DFT-PBEsol run on ScCsS2 in P63/mmc, no. 194, pressure: 1.5 GPa finished: theoretical direct band gap = 2.465 eV